Calculated properties

diamond cubic silicon, H interstitial neighboring the O interstitial (H(i)–O(i)), charge +1, Cs symmetry by RPBE at r2SCAN's lattice → average H–Si bond length (2 bonds of the defect H, 64-site supercell, single k-point) 1.617 angstrom, average O–Si bond length (2 bonds of the defect O, 64-site supercell, single k-point) 1.657 angstrom
a-In–Ga–Zn–O with cation ratio In:Ga:Zn = 2:1:1, O atom (bonded to 2 In and 1 Ga; 2.76 Å from the defect) at an O vacancy (charge 0; the missing O was bonded to 3 In and 1 Zn; nearest metals Zn at 1.8 Å, In at 1.9 Å, In at 2.1 Å, In at 2.2 Å and In at 3.6 Å) by HSE06 on r2SCAN geometries (remark: such values missed their lab check; a learned potential made the glass; includes a lasting rearrangement of the glass) → ¹⁷O quadrupole coupling C_Q (eQV_zz/h) 4.63 MHz
Mn at the coherent Rh(111)/Ru(0001) interface, one solute atom per 0.75 nm², matched at 1:1 surface cells, rotated by 0°, Ru strained by -0.6% and -0.6% by r2SCAN (remark: not checked against measurements; an idealized interface, with no sites tried inside the Ru) → min E_seg vs. substitutional solute in bulk Rh (E_seg < 0: segregation favored) 0.02 eV
zinc-blende-type Al0.67Sc0.33N alloyed with Mg and Ti at cation fractions of 2.08% and 2.08%, respectively, stress-free, one quasi-random Al30Sc16TiMgN48 cell by r2SCAN (remark: not checked against measurements) → energy relative to the wurtzite-type (B4) structure 110.8 meV per formula unit
an N vacancy with added 2 H near the interface of Si3N4 on Si(001), 0.1 Å into the Si from interface 1 by HSE06 (remark: one site in one model) → total spin moment in charge state +1 0.00 μB
O vacancy near the amorphous Al2O3/amorphous InGa3Zn2O8 interface, 3.0 Å into the amorphous Al2O3 from interface 1, at a site bonded to 3 Al by TASK (remark: one site in one model; a metastable level in HSE06; the same calculation in HSE06 missed its lab check) → (+1/0) charge transition level above the a-InGa3Zn2O8 VBM 2.11 eV
the reaction WF4* → WF3* + F* on W(110) by harmonic transition-state theory on optB88-vdW//rev-vdW-DF2 (remark: the same calculation in rev-vdW-DF2 missed its lab check on barriers) → log10(k_f/s⁻¹) at 200 °C 5.8, log10(k_f/s⁻¹) at 300 °C 7.1, log10(k_f/s⁻¹) at 400 °C 7.9, log₁₀(k_−1/s⁻¹), reverse step, per site with θ = 1 for each reacting adsorbate, T = 300 °C 4.8, reactive sticking coefficient at 300 °C (log10) 0.0
Ru(0001), with a quarter layer of O in hcp hollows (2×2), Ti atom (in ITi; bonded to I, and to 2 O and 2 Ru of the surface) of reacted TiI4 (split into ITi (on O and Ru) and 3 × I (on Ru)), coverage 0.99 per nm² by PBEsol ΔSCF on r2SCAN+rVV10 geometries (remark: not checked against measurements; other products may be lower; less sure for a transition metal in a compound) → core-level Ti 2p3/2 binding-energy shift (relative to Ti bonded to 4 I in gaseous titanium tetraiodide, after adding the adsorbate-free surface's work function) -2.82 eV
β-silicon nitride, P incorporated on the Si sublattice (PSi), charge -1, P relaxed off the site, like an interstitial beside a vacancy, no free-carrier scattering, 1e20 defects/cm³ by HSE06 (partly with r2SCAN force constants) + T-matrix and Boltzmann transport (remark: the same calculation in r2SCAN missed its lab check on dopants that give free carriers; this method makes the pure crystal's conductivity far too high) → mode-averaged phonon scattering rate at 2 THz due solely to defect-induced mass disorder 0.0014 ns⁻¹, mode-averaged phonon scattering rate at 3 THz due solely to defect-induced mass disorder 0.0095 ns⁻¹, mode-averaged phonon scattering rate at 4 THz due solely to defect-induced mass disorder 0.024 ns⁻¹, mode-averaged phonon scattering rate at 6 THz due solely to defect-induced mass disorder 0.18 ns⁻¹, mode-averaged phonon scattering rate at 8 THz due solely to defect-induced mass disorder 0.63 ns⁻¹, mode-averaged phonon scattering rate at 12 THz due solely to defect-induced mass disorder 0.77 ns⁻¹
GaN, layered hexagonal structure, planar layers (constrained), clamped to the wurtzite phase's (0001) plane at +2% biaxial strain by r2SCAN+rVV10 (remark: not checked against measurements) → cell parameter a 3.240 angstrom, c 4.860 angstrom
the gas-phase dissociative ionization e⁻ + BBr2(SH) → BBr2⁺ + SH + 2 e⁻ by B2GP-PLYP-D3(BJ)//ωB97X-D3(BJ) (remark: not checked against measurements) → 0 K thermochemical threshold energy 11.47 eV
hafnon (hafnium silicate), Si-on-Hf antisite (SiHf), charge -2 by r2SCAN (remark: such values missed their lab check, which had only other elements) → initial-state shift in Hf 4f core-electron binding energy (ΔCEBE) from its perfect-crystal value, for a single atom 3.3 Å from the defect center -0.45 eV, initial-state shift in Hf 4f core-electron binding energy (ΔCEBE) from its perfect-crystal value, for a single atom 3.4 Å from the defect center -0.61 eV, initial-state shift in Hf 4f core-electron binding energy (ΔCEBE) from its perfect-crystal value, for a single atom 3.8 Å from the defect center -0.99 eV
amorphous In-Ga-Zn oxide (In:Ga:Zn = 3:1:2), In atom (with a share of the trapped electrons; neighbours O at 2.22, 2.25, 2.28 and 2.35 Å; nearest metal In at 3.03 Å; 1.52 Å from the defect) at an O vacancy (charge 0; the missing O was bonded to 2 In and 1 Ga; nearest metals In at 1.5 Å, In at 1.6 Å, Ga at 2.9 Å, Ga at 3.1 Å and In at 3.4 Å) by r2SCAN (remark: not checked against measurements; a learned potential made the glass; it may ionize in a larger cell; includes a lasting rearrangement of the glass; with the core hole its sign may differ) → initial-state contribution to the In 1s binding energy shift from the average over In atoms in the defect-free film 0.37 eV, initial-state contribution to the In 1s binding energy shift, referenced to the same atom with no defect present 0.30 eV
vapor-phase N2H4 addition to RuO4 producing RuO3(NH2NH)(OH) by ωB97M-V//ωB97X-D3(BJ) (remark: not checked against measurements; a species has a lower, rearranged form) → heat of reaction ΔH at 298 K 9.0 kJ mol⁻¹, ΔG of reaction at 100 °C and 1 bar 62.2 kJ mol⁻¹, ΔG of reaction at 200 °C and 1 bar 76.4 kJ mol⁻¹, ΔG of reaction at 300 °C and 1 bar 90.2 kJ mol⁻¹, ΔG of reaction at 400 °C and 1 bar 103.7 kJ mol⁻¹
gas-phase reaction GaEt3(NCMe) → GaEt3 + MeCN, NCMe: acetonitrile by PBE0-D3(BJ) → Ga-N bond length to the leaving ligand in the reactant 2.229 angstrom, Wiberg-Mayer bond order to the leaving group (total) 0.37, relaxed force constant of the breaking bond 36 N/m, total Bader charge of the departing ligand in the reactant complex 0.05 e, electronic dissociation energy to unrelaxed fragments 60 kJ mol⁻¹
polar o-HfO2 co-doped on the cation sublattice with Sc (6.25%) and Ta (6.25%), stress-free, one quasi-random Hf28Sc2Ta2O64 cell, uniform polarization reversal with oxygen crossing the cation planes, through Pbcm by PBEsol (remark: the same calculation in r2SCAN+rVV10 missed its lab check; real films switch at far lower fields) → ideal coercive field from the steepest point of the switching energy profile, forward 18.0 MV/cm, E_c (intrinsic, max. path slope, backward) 17.9 MV/cm
the reaction Ir(MeCp)* + O* → Ir(cyclo[C(CH2)CHCHCHCH])* + OH* on Ir(211) by rev-vdW-DF2 → stretched C-H bond length in the TS geometry (bond breaking) 1.42 angstrom, H-O bond length in the transition state (forming bond) 1.17 angstrom, abs(ν_imag) at the TS, rigid slab 1170 cm^-1, total net Bader charge of the adsorbed species in the TS geometry -0.33 e, ΔZPE‡ (forward) -0.14 eV
tetragonal P4mm PbTiO3(001) ferroelectric capacitor with Ag(001) electrodes under short-circuit boundary conditions, 17 cation planes thick, ending in TiO2, fcc Ag strained to fit the film, abrupt single-domain model by r2SCAN+rVV10 (remark: not checked against measurements; the electrode is strained by up to 5.0%; carriers spilled into the film in r2SCAN+rVV10, so barriers and fields reflect a pinned band edge, not the interface) → out-of-plane polarisation at the film centre normalised to the bulk value 67 %
hydroxylated m-ZrO2(-111) with 4.5 bridging OH/nm², reaction MoOCl4 → MoOCl3* + Cl*, 1.33 nm² cell by optB88-vdW//r2SCAN+rVV10 (remark: not checked against measurements; other bonds change too) → energy change of reaction from isolated reactants to adsorbed products -2.31 eV
SiH2Br adsorbed on Mo(321) by rev-vdW-DF2 (remark: this method missed its lab check) → formation energy relative to SiH4(g), HBr(g) and H2(g) -3.28 eV
MoSi2 (molybdenum disilicide), (4 3 -1) surface plane, C11b structure, unreconstructed, vicinal to (110), third lowest-energy edge termination in PBEsol at midway chemical potentials, whose least coordinated atom is Mo with 5 neighbours, with 1 fewer Si atom per period than the crystal and its terraces would have by RPBE on rescaled PBEsol geometries (remark: not checked against measurements) → E_surf (chemical potentials midway between the pure elements' limits) 2.32 J m⁻²
Al-substituting W at the [001] symmetric tilt Σ5 (310) grain boundary in CsCl-type RhAl, substituting for Al 1.3 Å from the boundary plane, one solute atom per 0.84 nm² by r2SCAN (remark: not checked against measurements) → energy change on moving the solute from a substitutional site in bulk RhAl to the segregation site -0.73 eV
gas-phase oxidative addition Ir(C2H4)Cp + H2 → IrH2(C2H4)Cp by ωB97M-V//ωB97X-D3(BJ) (remark: this method missed its lab check on transition metals' reaction enthalpies) → heat of reaction ΔH at 298 K -184.4 kJ mol⁻¹, ΔG of reaction at 100 °C and 1 bar -137.2 kJ mol⁻¹, ΔG of reaction at 200 °C and 1 bar -124.0 kJ mol⁻¹, ΔG of reaction at 300 °C and 1 bar -110.6 kJ mol⁻¹, ΔG of reaction at 400 °C and 1 bar -97.0 kJ mol⁻¹
nitrogen incorporated in place of oxygen in an amorphous In-Zn-O network (In-to-Zn ratio of 1 to 2), at an O site originally bonded to In at 2.11 Å, In at 2.13 Å, In at 2.26 Å, In at 2.32 Å by HSE06 (relaxed in HSE06) (remark: a learned potential made the glass; not checked against measurements, and a related check on crystals missed; the RPA puts such levels lower in energy; one site in one model; includes a lasting rearrangement of the glass) → (+1/-1) thermodynamic transition level below the conduction band edge 0.62 eV